First-principles data

At the a mean-field microkinetic model on RPBE//rev-vdW-DF2 (worse than guessing on published processes) level, thermal ALD of Rh on Rh(111) from Rh(C2H4)2Cp, then H2O2 (doses: 10 Pa for 2 s then 100 Pa for 10 s, with 5 s purges) (remark: this model missed its lab check; depends on steps whose barriers are unknown; the model has no sink for the precursor's carbon, so any that stays limits growth; no growth of Rh; that may be false, as this functional puts deposition too far uphill) shows a net Rh deposition per ALD cycle at 100 °C of 0.00 atoms/nm², a net Rh deposition per ALD cycle at 200 °C of 0.00 atoms/nm² and a net Rh deposition per ALD cycle at 400 °C of -0.083 atoms/nm².